With r²SCAN+rVV10, we obtain for tetragonal In$_2$SnSe (I-42d, #122) an average volume per atom of 32.6 Å³ per atom. With vdW-DF2, we obtain for orthorhombic GaAlB$_2$P$_4$ (Amm2, #38) ((001) plane strained biaxially by -3%, remaining dimensions unchanged) (remark: without LO-TO splitting) a highest phonon wavenumber at q = 0 (without LO–TO splitting) of 668 cm⁻¹. With PET-OMat-S (machine-learned potential), we obtain for tetragonal Au$_4$Ga$_3$ (I4/mmm, #139) a formation energy from the elements of -0.17 eV atom⁻¹. Calculations on rhombohedral Ca$_2$LaTaO$_6$ (R-3, #148) ((0001) in-plane biaxial strain of +0.8%) with MACE-MPA-0 (machine-learned potential) yield an average volume per atom of 15.0 Å³ per atom. Calculations on trigonal Y$_2$AuCuGe$_2$ (P3m1, #156) with DFT-PBEsol yield a formation energy from the elements of -0.81 eV atom⁻¹. With r²SCAN+rVV10, we obtain for Hg5S4Se (I4/mmm) a formation energy from the elements of -0.15 eV atom⁻¹. Calculations on trigonal SnSi$_3$ (P3m1, #156) ((0001) plane strained biaxially by +1.5%, remaining dimensions unchanged) with WC yield a computed band gap of 0.00 eV. With DFT-r2SCAN, we obtain for wurtz-kesterite copper zinc silicon sulfide (-2% [100] uniaxial strain) (remark: without LO-TO splitting) a highest phonon wavenumber at q = 0 (without LO–TO splitting) of 521 cm⁻¹. Calculations on hexagonal Ca$_2$PtAuP$_2$ (P-6m2, #187) with HISS+SOC yield a compression modulus of 90 GPa. Calculations on hexagonal Ca$_3$NSb (P6$_3$/mmc, #194) with WC yield a reciprocal of the direction-averaged inverse hole effective mass of 0.160 m_e. With MACE-MPA-0 (machine-learned potential), we obtain for La2PdZnAs2O2 (P-4m2) (+0.8% uniaxial strain along [100]) (remark: without LO-TO splitting) a highest phonon wavenumber at q = 0 (without LO–TO splitting) of 395 cm⁻¹. With DFT-r2SCAN, we obtain for monoclinic Cd$_8$S$_6$TeSe (Pm, #6) a lowest ω$_{opt}$(Γ) (< 0 if imaginary) of 35.47 cm⁻¹. Calculations on tetragonal Y$_2$LuAlO (P4/mmm, #123) with DFT-PBEsol (remark: without LO-TO splitting) yield a highest phonon wavenumber at q = 0 (without LO–TO splitting) of 434 cm⁻¹. With PET-OMat-S+D3(BJ) (machine-learned potential), we obtain for monoclinic Cu$_2$ZnSiSSe$_3$ (Cm, #8) a formation energy from the elements of -0.41 eV atom⁻¹. With DFT-PBEsol, we obtain for β-cristobalite silicon dioxide (I-42d, #122) (remark: doubtful) a lowest ω$_{opt}$(Γ) (< 0 if imaginary) of 125.5 cm⁻¹, a mean linear expansion coefficient α at 300 K of 11.47 ×10⁻⁶ K⁻¹, an in-plane (⊥ c) coefficient of linear thermal expansion at 300 K of 17.76 ×10⁻⁶ K⁻¹ and a CTE ∥ c at 300 K of -1.107 ×10⁻⁶ K⁻¹. When SiO2 (amorphous) is measured, the linear thermal expansion coefficient is 0.5 10⁻⁶/K (298 K). When SiO2 (low quartz, P3121) is measured, the linear thermal expansion coefficient is 14 10⁻⁶/K (along c, 273 to 833 K). When SiO2 (quartz, P3121) is measured, the linear thermal expansion coefficient is 13.7 10⁻⁶/K (in the basal plane). Calculations on Y2PtZn (Amm2) with DFT-PBEsol yield a compression modulus of 86 GPa.